First-principles data

HSE06 predicts that CaBi2O6 (P-31m) (+1% biaxial strain in the (0001) plane) has a unit-cell parameter a of 5.558 angstrom, a lattice parameter c of 4.989 angstrom, a crystallographic density Dx of 6.892 g/cm3, a mean nearest-neighbour distance of 2.139 angstrom, a minimum distance from Ca to its nearest neighbors of 2.438 angstrom and a distance from Ca to its farthest first-shell neighbor of 2.438 angstrom. r2SCAN gives Ti4RhPd (P4/mmm) a unit-cell parameter a of 3.064 angstrom, a lattice parameter c of 9.953 angstrom, a crystallographic density Dx of 7.124 g/cm3 and a mean nearest-neighbour distance of 2.706 angstrom. r2SCAN gives Mg3Zr (P4/mmm) a unit-cell parameter a of 3.194 angstrom, a lattice parameter c of 8.698 angstrom, a crystallographic density Dx of 3.072 g/cm3 and a mean nearest-neighbour distance of 3.127 angstrom. r2SCAN+rVV10 gives ScGeSbTe4 (R3m) (-1.5% equibiaxial strain in (0001)) a unit-cell parameter a of 4.110 angstrom, a lattice parameter c of 42.59 angstrom, a crystallographic density Dx of 5.995 g/cm3, a mean nearest-neighbour distance of 2.880 angstrom, a minimum distance from Ge to its nearest neighbors of 2.793 angstrom and a distance from Ge to its farthest first-shell neighbor of 2.793 angstrom.